{"compound": "amorphous TiO2 with 4.1 OH per 100 Å² of surface", "system": "reaction MoO2Br2 → MoO2Br* + Br*, 1.46 nm² supercell", "method": "HSE06-D3(BJ)//r2SCAN+rVV10", "remark": "not checked against measurements; one patch of a glass that a learned potential made", "reaction energy to the adsorbed products, relative to the separated reactants [eV]": -1.47}
{"compound": "atomic Cl adsorbed on a free monolayer of MoSe2", "system": "coverage 0.66 per nm²", "method": "rev-vdW-DF2//r2SCAN+rVV10", "remark": "not checked against measurements", "adsorption energy, negative when adsorption is favourable [eV]": -1.15, "adsorption energy using one-half the total energy of free Cl2 as the zero [eV]": 0.27}
{"compound": "an adlayer of atomic I on N-terminated ε-TaN(10-11)", "system": "1.12 nm² cell", "method": "r2SCAN+rVV10//rev-vdW-DF2", "remark": "not checked against measurements", "ΔE_f per adsorbate at 0.9 nm^-2 vs. I2(g), mean [eV]": -2.94, "ΔE_f per adsorbate at 1.8 nm^-2 vs. I2(g), mean [eV]": -2.98, "ΔE_f per adsorbate at 2.7 nm^-2 vs. I2(g), mean [eV]": -2.97, "ΔE_f per adsorbate at 3.6 nm^-2 vs. I2(g), mean [eV]": -2.98, "ΔE_f per adsorbate at 4.5 nm^-2 vs. I2(g), mean [eV]": -2.64, "ΔE_f per adsorbate at 5.4 nm^-2 vs. I2(g), mean [eV]": -2.42}
{"compound": "Sb_6 cluster adsorbed on a freestanding MoS2 monolayer with a top-side S vacancy concentration of 1/16", "system": "most stable of the structures adsorbed flat", "method": "r2SCAN+rVV10", "remark": "the flat form isn't level", "min. d(Sb–Sb), intracluster [Å]": 2.66, "d_min to surface S [Å]": 3.27, "net atomic charge summed over the cluster, Bader method [e]": 0.30, "m_s of the cluster (Hirshfeld, net) [Bohr magnetons]": 0.1, "E_adh, frozen free-cluster reference (positive = bound) [eV]": 1.14}
{"compound": "Si(001)-2×1 surface without adsorbates", "system": "band of the scissor of AsH2 bonded to Si (one mode per cell) at the reacting site after the step AsH3(g) → AsH2* + H* (at the two atoms of one dimer (bare Si and bare Ge)), cell area 2.4 nm²", "method": "rev-vdW-DF2", "remark": "the product may have lower forms", "wave number (harmonic) [cm⁻¹]": 938}
{"compound": "H interstitial near the Al2O3/Al0.25Ga0.75N(0001) interface", "system": "1.4 Å into the amorphous Al2O3 from interface 1, the Ga face, (0001), of Al0.25Ga0.75N against Al2O3, bonded to 1 H at charge +1, bonded to 1 Al + 1 Ga at charge -1", "method": "HISS", "remark": "one site in one model; a metastable level in HSE06; the defect moves or rebonds away from this site; the same calculation in HSE06 missed its lab check", "thermodynamic charge transition level ε(+1/0) referenced to the Al0.25Ga0.75N valence band maximum [eV]": 3.71}
{"compound": "the gas-phase reaction TaOCl3 → TaOCl2 + Cl", "method": "ωB97M-V//PBE0-D3(BJ)", "bond dissociation enthalpy at 298 K [kJ/mol]": 466.8, "ΔG_rxn at 298 K and 1 bar [kJ/mol]": 423, "ΔG_rxn at 500 K and 1 bar [kJ/mol]": 394, "ΔG_rxn at 700 K and 1 bar [kJ/mol]": 366}
{"compound": "a Si dangling bond (backed by two O and one Si) near the interface of SiO2 on Si0.75Ge0.25(110) strained to Si", "system": "1.4 Å into the amorphous SiO2 from interface 1, total charge 0, reaction: Si-H + HF → Si-F + H2", "method": "r2SCAN + harmonic transition-state theory", "remark": "one path at one site in one model; the products have a lower arrangement; only H's modes are counted; no tunnelling; not checked against measurements", "reverse H/D kinetic isotope effect at 125 °C": 2.1, "reverse H/D kinetic isotope effect at 400 °C": 2.0}
{"compound": "gaseous CoEt(CO)3⁺", "system": "doublet, cation of: tricarbonyl(ethyl)cobalt", "method": "ωB97X-D3(BJ)", "energy of zero-point vibrations [eV]": 2.444}
{"compound": "reaction Rh(C2H4)(g) → Rh(g) + C2H4(g)", "method": "CCSD(T)//ωB97X-D3(BJ)", "remark": "not checked against measurements; a ground state's spin is unsure; an atom's spin-orbit lowering may be too small", "bond dissociation energy (BDE) at 0 K [eV]": 1.79}
{"compound": "pseudomorphic Co film on Ti(0001)", "method": "r2SCAN+rVV10", "equibiaxial mismatch strain ε_xx = ε_yy relative to the film's own hcp (0001) (tensile > 0) [%]": 18.8}
{"compound": "wurtzite Al0.67Sc0.33N doped with O (6.25% of anion sites), charge-compensated by cation vacancies (2.08% of cation sites)", "system": "0 GPa, one Al31Sc16N45O3 quasirandom supercell, lowest of the unconstrained ferroelectric switching paths found, 48 formula units", "method": "DFT-PBEsol", "remark": "not checked against measurements", "ferroelectric switching barrier [meV per formula unit]": 58.2}
{"compound": "baddeleyite-type HfO2", "system": "O-Zr pair (O_{i}–Zr_{Hf}), charge 0, at a 3-fold site of O, C1 symmetry, local vibrational mode: the only one, mainly a stretch of O-O", "method": "PBEsol at r2SCAN's lattice", "remark": "its lab check passed, but had no case like this", "wave number within the harmonic approximation [cm⁻¹]": 916}
{"compound": "Rh-Rh contact between fcc (111) faces with interfacial Si at 7.1 at/nm²", "system": "layers listed bottom to top, parallel close-packed rows, the two electrodes aligned", "method": "DFT-r2SCAN", "remark": "an idealized interface", "Bader charge per area on the Si (positive = electron loss) [e/nm²]": 6.0}
{"compound": "amorphous In-Ga oxide (In:Ga = 3:1)", "system": "O vacancy holding one H (charge 0; as H on metal; the missing O was bonded to 2 In and 1 Ga; nearest metals In at 2.0 Å, In at 2.1 Å, In at 3.4 Å, In at 3.5 Å and In at 3.7 Å)", "method": "DFT-r2SCAN", "remark": "not checked against measurements; a learned potential made the glass; this form is never the stable one in HSE06", "standard deviation of the full EPR spectrum due to In, Ga and H hyperfine splittings [mT]": 299.2, "standard deviation of the full EPR spectrum due to In, Ga and H hyperfine splittings excluding the largest-contributing nucleus [mT]": 148.7, "spin participation ratio (as a fraction of a cell of about 180 atoms)": 0.040}
{"compound": "SiMe3Cl adsorbed on amorphous SiO2 with 4.1 Si-CH3 per nm²", "system": "associative (non-dissociative) adsorption at 0.69 nm⁻²", "method": "RPBE-D3//r2SCAN+rVV10", "remark": "not checked against measurements; one small patch, and a learned potential made the glass", "adsorption energy, negative when adsorption is favourable [eV]": -0.50}
{"compound": "H interstitial in amorphous Ga-Zn-O (Ga:Zn = 2:1)", "system": "q = 0, μ₃-H with r(Zn–H) = 1.74, 1.79, 2.07 Å and shortest r(O···H) = 2.46 Å", "method": "DFT-r2SCAN", "remark": "a learned potential made the glass", "Bader charge of the hydrogen atom [e]": -0.32}
{"compound": "the gas-phase reaction [Sc(NCO)3]2 → 2 Sc(NCO)3", "method": "ωB97M-V//PBE0-D3(BJ)", "remark": "not checked against measurements", "enthalpy change of dissociation at 298 K [kJ/mol]": 221.2, "ΔG_rxn at 298 K and 1 bar [kJ/mol]": 165, "ΔG_rxn at 500 K and 1 bar [kJ/mol]": 124, "ΔG_rxn at 700 K and 1 bar [kJ/mol]": 84}
{"compound": "ZnInGaO4", "space_group": "R3m", "system": "vacancy on O's site, ordered model, (1 Ga + 3 In)-coordinated O site, neutral, 1e20 defects/cm³", "method": "r2SCAN + T-matrix and Boltzmann transport", "remark": "this method missed its lab check; the real, disordered material conducts heat much less well; a lower structure may have been missed; this charge state may not be the stable one", "mean defect-induced phonon scattering rate at 0.5 THz [ns⁻¹]": 0.074, "mean defect-induced phonon scattering rate at 1 THz [ns⁻¹]": 1.3, "mean defect-induced phonon scattering rate at 1.5 THz [ns⁻¹]": 9.8, "mean defect-induced phonon scattering rate at 2 THz [ns⁻¹]": 120, "mean defect-induced phonon scattering rate at 3 THz [ns⁻¹]": 64, "mean defect-induced phonon scattering rate at 4 THz [ns⁻¹]": 83}
{"compound": "MoOCl2(OH2) + O⁺ + 2e⁻ channel in the electron ionization of gas-phase MoO2Cl2(OH2)", "method": "r2SCAN-D4//ωB97X-D3(BJ)", "remark": "not checked against measurements", "thermochemical threshold E_th(0 K) [eV]": 19.67}
{"compound": "rutile SnO2", "space_group": "P4_2/mnm, No. 136", "system": "Si dopant on a Sn site (Si_{Sn}), charge +1, spin 1/2, about C2v symmetry, nucleus: Sn with 6 O at 2.03 to 2.24 Å, 2.24 Å from the atom with the most spin, mean of 2 alike", "method": "r2SCAN on HSE06 geometries", "remark": "the isotropic part lacks core polarization", "¹¹⁹Sn isotropic hyperfine parameter [MHz]": 111, "A_dip(¹¹⁹Sn) (A∥ = A_iso + 2A_dip) [MHz]": 5.89}
{"compound": "the gas-phase oxidative addition Mo(CO)5 + SiH4 → MoH(SiH3)(CO)5", "method": "r2SCAN-D4//ωB97X-D3(BJ)", "remark": "the same calculation in ωB97M-V missed its lab check on activation energies; a far lower saddle may exist", "TS enthalpy at 298 K relative to separated reactants (singlet pathway, step 2 of 2) [kJ/mol]": 28.0}
{"compound": "B1 P1", "space_group": "F-43m, No. 216", "system": "Cd_B at the (111) CTB, rotational twin, charge state -1", "method": "PBEsol on rescaled r2SCAN geometries (VASP)", "remark": "not checked against measurements; uncertain by about 0.005 eV from the potential step across the fault", "dopant segregation energy at the site closest to the fault plane, taken from the side of the polar fault with the lower dopant energy, negative values meaning segregation is favored [eV]": -0.191}
{"compound": "gas-phase dissociative ionization e⁻ + SbH2(SiMe3) → SbH(SiMe3) + H⁺ + 2 e⁻", "method": "ωB97M-V//ωB97X-D3(BJ)", "remark": "not checked against measurements", "thermochemical threshold E_th(0 K) [eV]": 16.22}